CdIn4Sb4Se (Imm2), (010) surface; r2SCAN+rVV10; E<sub>vac</sub> − E<sub>VBM</sub> (semilocal DFT) 4.72 eV; semilocal EA 4.42 eV
Ba<sub>3</sub>O<sub>12</sub>SrTi<sub>4</sub>(100) slab (I4mm), atoms: as cut, against: Si; r2SCAN+rVV10; E<sub>vac</sub> − E<sub>VBM</sub> (semilocal DFT) 4.84 eV; semilocal EA 2.59 eV; semilocal electron injection barrier Φ<sub>e</sub> from Si 1.98 eV; semilocal valence band offset E<sub>v</sub>(Si) − E<sub>v</sub>(material) -0.47 eV; lower of the conduction and valence band offsets with silicon at the semilocal level -0.47 eV
AgCl<sub>6</sub>Cs<sub>2</sub>Sc(111) slab (Fm-3m), atoms: as cut, against: water; r2SCAN+rVV10; E<sub>vac</sub> − E<sub>VBM</sub> (semilocal DFT) 5.15 eV; semilocal EA 1.56 eV; conduction-band margin for HER at pH 7 without a hybrid functional 2.46 eV; OER driving force of valence-band holes at pH 7 without hybrid-functional correction -0.11 eV; limiting driving force for water splitting at pH 7 (semilocal DFT) -0.11 eV
Ba2SeO5 (Pnma), (001) surface; r²SCAN (remark: the crystal distorts in a learned potential); E<sub>vac</sub> − E<sub>VBM</sub> (semilocal DFT) 5.75 eV; semilocal EA 2.31 eV